DFT results

Q: What does ωB97M-V/C-PCM//B3LYP-D4 give for the aqueous cleavage of the Hf-O bond of Hf(OH)3-OAl(OH)2(H2O) (a cluster model of doped or mixed HfO2) by HF with H3O⁺ (3 further explicit waters, etchant at 1 mol/L, its parts already together, a path on which the metal first binds the new group) (remark: this method missed its lab check; includes the metal's uptake of water; the metal may hold too few waters; forms with a further bridge, which can be much lower, were left out)?
A: The ΔG of the reactant complex vs. separated reactants (25 °C) is -129.7 kJ mol⁻¹, the free energy of the Hf–F bond-forming transition state TS1 relative to the isolated reactants at 25 °C is -82.9 kJ mol⁻¹, the G(intermediate) − G(separated reactants) at 25 °C (bond intact, new non-aqua ligand on the metal) is -181.5 kJ mol⁻¹, the Gibbs energy at 25 °C of the second transition state, where the hafnium–oxygen bond breaks, referenced to infinitely separated reactants is -133.1 kJ mol⁻¹ and the Gibbs free energy of the product complex relative to the separated reactants at 25 °C is -168.0 kJ mol⁻¹.

Q: What does ωB97M-V/C-PCM//B3LYP-D4 give for the silicon nitride wet-etch step in which water, aided by NH3, cleaves the Si-N bond of the model cluster Si(NHSiH3)2F-NHSiH3 in aqueous solution (3 extra explicit H2O, [etchant] = 1 M, associative pathway) (remark: this method missed its lab check)?
A: The ΔG of the reactant complex vs. separated reactants (25 °C) is 32.9 kJ mol⁻¹, the free energy of TS1 (Si–O formation with H transfer) relative to the isolated reactants at 25 °C is 58.5 kJ mol⁻¹, the Gibbs free energy at 25 °C of adduct intermediate Int1 referenced to the infinitely separated reactants is 25.8 kJ mol⁻¹, the relative free energy of the second transition structure (H transfer) at 25 °C, with the sum of the isolated reactants set to zero is 46.8 kJ mol⁻¹, the ΔG(separated reactants → adduct Int2) at 25 °C is 21.0 kJ mol⁻¹ and the Gibbs energy ΔG of the Si–N bond-breaking transition state TS3 at 25 °C referenced to infinitely separated reactants is 23.5 kJ mol⁻¹.

Task: estimate the LC-ωPBE-D3(BJ)/SMD//B3LYP-D4 result for the wet-etch step in which aqueous F⁻ breaks the Ge-N bond of Ge(OH)3-NHGe(OH)3 (a surface cluster model of surface-oxidized germanium nitride) (3 extra explicit H2O, [etchant] = 1 M, associative pathway) (remark: this method missed its lab check).
Answer: ΔG of the reactant complex vs. separated reactants (25 °C) 17.8 kJ mol⁻¹, free energy of the Ge–F bond-forming transition state TS1 relative to the isolated reactants at 25 °C 28.1 kJ mol⁻¹, Gibbs free energy at 25 °C of adduct intermediate Int1 referenced to the infinitely separated reactants 12.9 kJ mol⁻¹, relative free energy of the second transition structure (H transfer) at 25 °C, with the sum of the isolated reactants set to zero 57.7 kJ mol⁻¹, ΔG(separated reactants → adduct Int2) at 25 °C 28.4 kJ mol⁻¹ and Gibbs free energy change for forming the third intermediate (adduct) from the isolated reactants at 25 °C 38.9 kJ mol⁻¹

Task: estimate the ωB97M-V/C-PCM//B3LYP-D4 result for the wet-etch step in which aqueous NH2OH, reacting through its O, breaks the Si-O bond of Si(OSiH3)2(OH)-OSiH3 (cluster model for SiO2) (3 extra explicit H2O, [etchant] = 1 M, associative pathway) (remark: this method missed its lab check).
Answer: ΔG of the reactant complex vs. separated reactants (25 °C) 32.8 kJ mol⁻¹, free energy of the Si–O bond-forming transition state TS1 relative to the isolated reactants at 25 °C 50.6 kJ mol⁻¹, Gibbs free energy at 25 °C of adduct intermediate Int1 referenced to the infinitely separated reactants 37.1 kJ mol⁻¹, ΔG(separated reactants → adduct Int2) at 25 °C 93.7 kJ mol⁻¹ and Gibbs free energy of the product complex relative to the separated reactants at 25 °C 51.0 kJ mol⁻¹

Task: estimate the r²SCAN-D4/SMD//B3LYP-D4 result for the aqueous cleavage of the Si-N bond of Si(NH2)3-NHCH3 (a cluster model of SiCN) by HF2⁻ (3 further explicit waters, etchant at 1 mol/L, associative path) (remark: this method missed its lab check).
Answer: ΔG of the reactant complex vs. separated reactants (25 °C) -1.9 kJ mol⁻¹, free energy of the Si–F bond-forming transition state TS1 relative to the isolated reactants at 25 °C 21.4 kJ mol⁻¹, ΔG of the adduct intermediate with respect to the separate reactants at 25 °C -36.1 kJ mol⁻¹, Gibbs energy at 25 °C of the second transition state, where the silicon–nitrogen bond breaks, referenced to infinitely separated reactants -13.9 kJ mol⁻¹ and Gibbs free energy of the product complex relative to the separated reactants at 25 °C -59.8 kJ mol⁻¹

Task: estimate the ωB97M-V/SMD//B3LYP-D4 result for the breaking of the Si-N bond by OH⁻(aq) in SiN_x modeled as the cluster Si(NH2)3-N(SiH3)2 (3 extra explicit H2O, [etchant] = 1 M, associative pathway) (remark: this method missed its lab check).
Answer: ΔG of the reactant complex vs. separated reactants (25 °C) 33.7 kJ mol⁻¹, free energy of the Si–O bond-forming transition state TS1 relative to the isolated reactants at 25 °C 60.8 kJ mol⁻¹, ΔG of the adduct intermediate with respect to the separate reactants at 25 °C 38.6 kJ mol⁻¹, Gibbs energy at 25 °C of the second transition state, where the silicon–nitrogen bond breaks, referenced to infinitely separated reactants 57.9 kJ mol⁻¹ and Gibbs free energy of the product complex relative to the separated reactants at 25 °C -19.9 kJ mol⁻¹

Q: What does PBE0-D3(BJ)/SMD//B3LYP-D4 give for the H2SO4-induced splitting of the Si–N bond in a water-solvated silicon nitride cluster (Si(NH2)3-NH2) (microsolvated by 3 additional H2O, c(preassociated etchant) = 1 mol/L, associative path) (remark: this method missed its lab check)?
A: The ΔG of the reactant complex vs. separated reactants (25 °C) is -57.8 kJ mol⁻¹, the free energy of the Si–O bond-forming transition state TS1 relative to the isolated reactants at 25 °C is -34.9 kJ mol⁻¹, the ΔG of the adduct intermediate with respect to the separate reactants at 25 °C is -104.0 kJ mol⁻¹, the Gibbs energy at 25 °C of the second transition state, where the silicon–nitrogen bond breaks, referenced to infinitely separated reactants is -61.9 kJ mol⁻¹ and the Gibbs free energy of the product complex relative to the separated reactants at 25 °C is -143.6 kJ mol⁻¹.

Q: What does ωB97M-V/C-PCM//B3LYP-D4 give for the wet-etch step in which aqueous HF2⁻ breaks the Ge-Si bond of the SiGe cluster model Ge(GeH3)(SiH3)(OH)-SiH3 (extra explicit H2O: 3, etchant: 1 mol/L, pathway: direct, no adduct) (remark: this method missed its lab check)?
A: The ΔG of the reactant complex vs. separated reactants (25 °C) is 21.7 kJ mol⁻¹, the intermediate free energy referenced to the free reactants (bond broken, entering group bonded to the centre, 25 °C) is 137.5 kJ mol⁻¹, the Gibbs energy ΔG at 25 °C of transition state 2 (3 hydrogen transfers) referenced to infinitely separated reactants is 146.5 kJ mol⁻¹ and the Gibbs free energy of the product complex relative to the separated reactants at 25 °C is -3.7 kJ mol⁻¹.